r²SCAN+rVV10 predicts that MgMn6Sn6 (space group P6/mmm) has a magnetization M of 1.6 μB per atom.
PET-OMat-S (machine-learned potential) gives SiGe (space group Pmma) a volume of 22 Å³ per atom.
PBEsol predicts that BaSrF2I2 (space group P21/m) has a theoretical VBM–CBM gap of 4.0 eV.
PBE predicts that MgCdTe2 (space group P3m1) has a volume of 35 Å³ per atom.
r²SCAN+rVV10 predicts that a neutral missing sulfur atom in tetrapalladium sulfide (Pd4S) (space group P-421c) (40-site supercell) has a DOS near EF (about ±0.4 eV) of 0.657 states/eV per atom.
PBEsol predicts that Ba4S3O (space group Pm-3m) has a volume of 29 Å³ per atom.
PET-OMat-S (machine-learned potential) predicts that ScAlBr4Cl2 (space group P-1) has a G_VRH of 20.56 GPa, a Young's modulus (Voigt–Reuss–Hill average) of 48.02 GPa, a highest zone-center phonon frequency of the computed cell of 304.6 cm^-1 and an excess enthalpy over a mechanical mixture of R-3 ScAlCl6 and R-3 ScAlBr6 of 7.356 meV per atom.
LAK predicts that a lead substitutional on hafnium in HfZrTi2N4 (space group Cmmm) (substituted fraction x = 1/4) has a DOS near EF (about ±0.4 eV) of 0.399 states/eV per atom.
PBEsol predicts that a (11-20)-oriented surface of magnesium silicon arsenide (MgSiAs2) (space group P3m1) (film 4.0 angstroms in thickness) has an ionization energy of 5.5 eV.
MACE-MPA-0 (machine-learned potential) gives a gold substitutional on nickel in PtNiCuAl3 (space group R3m) (substituted fraction x = 1/4) a ΔE_sub of -0.3 eV.
PBEsol gives Mn substituting for Ni in CoNiSi4 (space group P4/mmm) (1 in 4) (remark: doubtful: it includes the strain energy of another functional's geometry) a ΔE_sub of 1.2 eV.
PBE+D3(BJ) predicts that a sheet of MgCd2Cl6 (space group P-31m) (2 layers) has a cleaving energy of 0.2 J/m2.
PBEsol+D3(BJ) gives a thin (100)-oriented layer of MgSn (slab thickness of about 11 Å, indexed in the ordered cell, Mg atoms nearest the surface replaced with Cd) a work function of 4.1 eV.
PET-OMat-S (machine-learned potential) gives HfNbS4 (space group P2/m) (remark: doubtful: it includes the strain energy of another functional's geometry) an E_f of -1.2 eV per atom.
HSE06@PBE predicts that a (001)-oriented surface of gallium(II) chloride (GaCl2) (space group Pnna) (film 9.5 angstroms in thickness) has a theoretical VBM–CBM gap of 4.9 eV.
r²SCAN+D3(BJ)-ATM gives ZrTi5N6 (space group C2/m) a DOS near EF (about ±0.4 eV) of 0.415 states/eV per atom.
In experiments on AlAs (F-43m), the electron affinity is 3.5 eV (300 K). PBE+D3(BJ)+SOC predicts that a (10-10)-oriented surface of wurtzite aluminium arsenide (space group P63mc) (film 7.0 angstroms in thickness) has an E_vac − E_CBM of 3.8 eV.
PBE gives normal spinel magnesium indate (remark: doubtful) a harmonic mean of the directional hole effective masses of 1.474 mₑ.
MACE-MPA-0 (machine-learned potential) predicts that a neutral gallium antisite on the indium site (site 1 of 2) in In2GaAl3N6 (space group P3m1) (36-atom cell, μi = μi(pure element)) has a formation energy E_f of -1.5 eV.
HSE06@PBE predicts that a thin (010)-oriented layer of digallium triselenide (Ga2Se3) (approximately 12 Å thick, with Te on the outermost Se sites) has a theoretical direct gap Eg,dir of 2.109 eV.
r²SCAN predicts that Al2In2P2AsSb (space group Pm) has a harmonic mean of the directional hole effective masses of 0.194 mₑ, a highest zone-center phonon frequency of the computed cell of 403.6 cm^-1 and an excess enthalpy over a mechanical mixture of Pm In4P2AsSb and Pm Al4P2AsSb of 15.01 meV per atom.
r²SCAN predicts that a (11-20)-oriented surface of HfNb2VC4 (space group R3m) (film 6.3 angstroms in thickness) has a DOS near EF (about ±0.2 eV) of 0.421 states/eV per atom.
PBEsol predicts that a neutral missing scandium atom (8-fold site) in Sc5Si3 (space group P63/mcm) (32-site supercell) has an average outward movement of the atoms coordinating the defect site of -0.010 angstrom and a maximum atomic displacement in the host lattice of 0.161 angstrom.
PBE gives a (001)-oriented surface of Au4Cu (space group C2/m) (film 11.7 angstroms in thickness) an average nearest-neighbor distance of 2.702 angstrom, a separation of the film's two opposite outermost atomic planes of 9.807 angstrom and a minimum nearest-neighbour distance of 2.678 angstrom.